{"compound": "AgBi3Te4", "space_group": "I4/mmm", "method": "hybrid DFT (HSE06)", "calculated VBM–CBM gap [eV]": 0.00}
{"compound": "Mg2ScZn", "space_group": "P4mm", "system": "(110) surface plane, 13.3 Å thick layer", "method": "HSEsol", "remark": "doubtful: it includes the strain energy of another functional's geometry", "surface energy [J/m^2]": 1.01}
{"compound": "ScNbAs", "space_group": "P4/nmm", "system": "Sn atom occupying a Nb lattice site, sublattice concentration 1/8", "method": "optB88-vdW", "electronic density of states near the Fermi level (within about 0.4 eV) [states/eV per atom]": 0.660}
{"compound": "Co4CdSi3", "space_group": "R3", "method": "DFT-PBEsol", "mean atomic volume [Å^3/atom]": 11.8}
{"compound": "KRb2Tl3I6", "space_group": "C2/m", "method": "DFT (r2SCAN)", "G_Hill [GPa]": 5.99, "isotropic Young's modulus in the Voigt–Reuss–Hill (VRH) scheme [GPa]": 15.66, "enthalpy of mixing ΔH_mix from the R-3m end members RbTlI2 and KTlI2 [meV per atom]": 0.954, "Poisson's ratio (Hill)": 0.308, "speed of sound (longitudinal, polycrystalline) [km s⁻¹]": 2.137, "polycrystalline shear wave velocity [km s⁻¹]": 1.125}
{"compound": "Zr4PtSi", "space_group": "P4/mcc", "system": "neutral Pt-on-Zr antisite, 24-atom cell, from the pure elements", "method": "DFT-PBEsol", "formation energy E_f [eV]": -0.36}
{"compound": "Ge7Si2C3", "space_group": "Cm", "system": "neutral vacant C site (site 2 of 3), relative to the pure elements, supercell of 36 atoms", "method": "DFT-PBEsol", "formation energy E_f [eV]": 0.46}
{"compound": "antimony selenide", "space_group": "P2_1/m", "system": "(010) surface plane, 6.0 Å thick layer", "method": "HISS", "electron affinity [eV]": 4.76, "lab value": "Sb2Se3 (Pnma): electron affinity = 4.15 eV"}
{"compound": "ordered In0.2Al0.8As0.4Sb0.6", "space_group": "Cm", "system": "neutral Sb-on-As antisite defect (site 2 of 2), relative to the pure elements, supercell of 30 atoms", "method": "PBEsol+D3(BJ)", "remark": "doubtful: it includes the strain energy of another functional's geometry", "formation energy E_f [eV]": 0.51}
{"compound": "LaIr2GaGe", "space_group": "P4/nmm", "method": "MS-PBEl", "electronic density of states near the Fermi level (within about 0.2 eV) [states/eV per atom]": 0.604}
{"compound": "Na3AgAu2C6", "space_group": "C2/m", "method": "hybrid DFT (HSE06)", "G_Hill [GPa]": 21.75, "isotropic Young's modulus in the Voigt–Reuss–Hill (VRH) scheme [GPa]": 55.88, "enthalpy of mixing ΔH_mix from the P4/mmm end members NaAgC2 and NaAuC2 [meV per atom]": -2.090, "Poisson's ratio (Hill)": 0.285, "speed of sound (longitudinal, polycrystalline) [km s⁻¹]": 3.909, "polycrystalline shear wave velocity [km s⁻¹]": 2.145}
{"compound": "CaZn2Al2", "space_group": "P4/nmm", "system": "Sn atom occupying a Zn lattice site (5-fold site), x_Sn = 25%", "method": "rMS-RPBEl", "electronic density of states near the Fermi level (within about 0.4 eV) [states/eV per atom]": 0.289}
{"compound": "MgNiH3", "space_group": "Pm-3m", "method": "LAK", "calculated VBM–CBM gap [eV]": 0.00}
{"compound": "MgCdZnSe3", "space_group": "Imm2", "system": "neutral vacant Cd site, 30-atom supercell", "method": "hybrid DFT (HSE06)", "calculated max. energy gap near E_F [eV]": 1.893, "total spin magnetic moment of the cell [Bohr magnetons]": 2, "largest on-site spin moment [Bohr magnetons]": 0.233}
{"compound": "Sc7Rh2Se2", "space_group": "Imm2", "system": "(010) surface plane, 21.0 Å thick layer", "method": "vdW-DF3-opt2", "remark": "doubtful: it includes the strain energy of another functional's geometry", "surface energy [J/m^2]": 1.91}
{"compound": "MgCd3Zn2O6", "space_group": "Pm", "system": "neutral Zn-on-Cd antisite (site 2 of 3), 24-atom cell", "method": "HISS", "calculated max. energy gap near E_F [eV]": 2.579, "calculated HOMO-LUMO energy gap ΔE_HL [eV]": 2.579}
{"compound": "ordered Rb0.5Na0.5PbSb0.75As0.25", "space_group": "Cm", "method": "PET-MAD-S 1.6 (machine-learned potential)", "bulk modulus [GPa]": 22}
{"compound": "orthorhombic tin monosulfide", "space_group": "Pnma", "system": "Be atom occupying a Sn lattice site, sublattice concentration 1/16", "method": "DFT (r2SCAN)", "calculated max. energy gap near E_F [eV]": 1.234, "calculated HOMO-LUMO energy gap ΔE_HL [eV]": 1.234, "lab value": "undoped SnS (Pnma): band gap = 1.1 eV"}
{"compound": "WSTe", "space_group": "F-43m", "system": "Br atom occupying a S lattice site, sublattice concentration 1/16", "method": "PET-OMAD-S (machine-learned potential)", "ΔE_sub [eV]": 0.78}
{"compound": "BaAgGaGe2", "space_group": "I-4m2", "method": "DFT (r2SCAN)", "length of lattice vector a [angstrom]": 4.638, "c [angstrom]": 10.63}
{"compound": "In5NAs4", "space_group": "I-4", "system": "neutral interstitial H atom, relative to the pure elements, supercell of 30 atoms", "method": "rev-vdW-DF2", "remark": "doubtful: it includes the strain energy of another functional's geometry", "formation energy E_f [eV]": 0.86}
{"compound": "La6Rh2CoPt", "space_group": "R3", "system": "neutral interstitial H atom, relative to the pure elements, supercell of 30 atoms", "method": "PET-OMat-S (machine-learned potential)", "formation energy E_f [eV]": -0.57}
{"compound": "ordered Ga1.25Al0.75NP", "space_group": "Pm", "system": "neutral vacant P site (site 4 of 4), relative to the pure elements, supercell of 32 atoms", "method": "DFT (r2SCAN)", "formation energy E_f [eV]": 1.96}
{"compound": "La6SnP2Se3", "space_group": "P-1", "system": "Cl atom occupying a Se lattice site (site 1 of 2), sublattice concentration 1/9", "method": "hybrid DFT (HSE06)", "remark": "doubtful: it includes the strain energy of another functional's geometry", "ΔE_sub [eV]": 0.74}